At the DFT-HSE06 level, trigonal Sc2Al2Si11C11O6 (P3m1, No. 156) shows a computed band-gap energy of 2.5 eV.

According to DFT-HSE06, rhombohedral Zn2InTaO6 (R3, No. 146) has a computed band-gap energy of 4.7 eV.

According to DFT-HSE06, triclinic FeSi22O44(AsO4) (P1, No. 1) has a computed band-gap energy of 4.8 eV.

At the DFT-HSE06 level, monoclinic ThB4O8 (C2/m, No. 12) shows a computed band-gap energy of 5.9 eV.

According to DFT-HSE06, monoclinic ZnAl2As2Te (Cc, No. 9) has a computed band-gap energy of 2.2 eV.

According to r2SCAN+U+rVV10, HgCo12Si16O41Cl8 (Cm) has a computed band-gap energy of 3.0 eV.

At the DFT-HSE06 level, monoclinic SrRu4O12 (P2/m, No. 10) shows a computed band-gap energy of 1.2 eV.

According to DFT-HSE06, MgSc2O4 (Fd-3m) has a computed band-gap energy of 5.7 eV.